DFT results

## amorphous InGaZnO₄, Zn atom (neighbours O at 1.90, 1.96, 2.02 and 2.14 Å; nearest metal In at 2.82 Å; 1.96 Å from the defect) at an O vacancy (charge +2; the missing O was bonded to 1 In and 3 Zn; nearest metals Zn at 2.0 Å, In at 2.2 Å, Zn at 2.4 Å, Zn at 2.7 Å and Zn at 3.3 Å)
LAK on r²SCAN geometries results
remark: such values missed their lab check; a learned potential made the glass; includes a lasting rearrangement of the glass
electric quadrupole interaction constant C_Q(⁶⁷Zn): -22.2 MHz
ηQ: 0.81